DFT results

Crystal & System & Theory & Remark & E_segr vs the solute in its ground-state site in bulk Ru (<0 = bound) [eV] \\
\hline
B diffusion along the (21-31) twin boundary in hcp Ru & - & RPBE & the same calculation in r2SCAN missed its lab check & -2.09 \\
B interface diffusion at the Ru(0001) ∥ TiN(111) CSL interface (Ti termination) & surface cell ratio 16:13, misorientation 13.9°, ε1 = 0.3% and ε2 = 0.3% in TiN & GGA-PBEsol & the same calculation in r2SCAN missed its lab check; an idealized interface & -1.14 \\